First-principles data

- BH3 adsorption complex on clean Ru(0001), molecularly adsorbed at 0.99 per nm²: rev-vdW-DF2 (remark: the same calculation in r2SCAN+rVV10 missed its lab check) adsorption energy using one-half the total energy of free B2H6 as the zero -1.98 eV
- pyridine adsorbed on fluorinated wurtzite ZnO(10-10), with 11.9 F per nm², molecularly adsorbed at 0.75 per nm²: HSE06-D3//r²SCAN+rVV10 (remark: not checked against measurements; the surface is metastable, as it has a lower form; a bond of the surface opens) electronic adsorption energy ΔE_ads, exothermic negative -1.54 eV
- H2O + Ge(OH)2(OGeH3)2 reaction yielding GeH3(OH) + Ge(OH)3(OGeH3) in water, 1 mol dm⁻³ in pure water, undissociated forms, no explicit solvent: DLPNO-CCSD(T)/CBS//B3LYP-D4 plus ωB97M-V/SMD solvation (remark: checked against only a few measurements) reaction Gibbs energy ΔrG at 25 °C -3.6 kJ mol⁻¹
- h-BN on monolayer WSe2, mean line of the regular B atoms inside the h-BN in a stack: PBEsol ΔSCF on HSE06+D3(BJ) geometries (remark: one small model of the interface) core-level B 1s binding energy (from the valence band maximum of monolayer WSe2, calibrated to one measured line) 190.39 eV